TPSS predicts that Sc6Ga2BAl3N12 (space group No. 157) (remark: doubtful: it includes the strain energy of another functional's geometry) has an enthalpy of mixing ΔH_mix from the P3m1 end members Sc2GaAlN4 and Sc2BAlN4 of -18.64 meV/atom. SevenNet-0 (machine-learned potential) predicts that Sc6GaB2Al3N12 (space group No. 157) (remark: doubtful: the cell and its end members may not have kept one structure) has an enthalpy of mixing ΔH_mix from the P3m1 end members Sc2GaAlN4 and Sc2BAlN4 of -13.41 meV/atom.